Calculated properties

Calculations on a gain peak (mostly the Si-H stretch of SiH bonded to two Si) in the infrared difference spectrum (after less before, reacting groups only, field normal to the surface, 20 cm-1 line width) of the step H* + H* → H2(g) (with both atoms from the first of two neighbouring top atoms that aren't dimerised (SiH-H and SiH-H); each site atom also has an outer H) on H-passivated Si(001)-2×1 (2.4 nm² cell) with r2SCAN+rVV10 (remark: not checked against measurements; this method's intensities are noisy on Si and Ge, and weak ones by twofold or more; the product may have lower forms) yield an increase in infrared intensity per cell (equivalent single line of the same height) of 6.2 km/mol.